DFT results

formula	space group	method	reflectivity at 450 nm [%]	reflectivity at 550 nm [%]	reflectivity at 633 nm [%]	reflectivity at 650 nm [%]
Ti5CrFe4	P4/mmm	DFT-r2SCAN	59	58	58	57